PBEsol gives MgSi5 (space group Cmcm) a calculated direct gap Eg^dir of 0.23 eV.

r2SCAN predicts that Sr2Y2Al3TaO12 (space group Pc, No. 7) has a V/N of 11.1 A^3/atom.